Computed values

HSE06 hybrid DFT predicts that tetragonal ordered CaSe0.75S0.25 (P4/mmm) has a calculated energy gap of 3.02 eV.
r²SCAN+rVV10 gives triclinic C8H12I2N4Se2 (P-1) a NN H–N separation of 1.03 angstrom, a NN C–H separation of 1.08 angstrom, a NN C–N separation of 1.34 angstrom, a NN C–Se separation of 1.89 angstrom and a NN H–I separation of 2.49 angstrom.
r²SCAN+rVV10 predicts that Rb2ScPuS4 (P2/m) has an average volume of rubidium atoms by Bader partitioning of 26.9 Å^3, an average volume of scandium atoms by Bader partitioning of 10.7 Å^3, an average volume of plutonium atoms by Bader partitioning of 20.4 Å^3 and an average volume of sulfur atoms by Bader partitioning of 31.2 Å^3.
r2SCAN meta-GGA gives Nb4MoSb4 (I4/m) a ρ × λ (worst axis) of 59.5 ×10⁻¹⁶ Ω m².